tetragonal Ca$_2$SbBr [P4/mmm, tetragonal] was studied in AM05 (remark: without LO-TO splitting), where its top optical phonon equals 197 cm-1.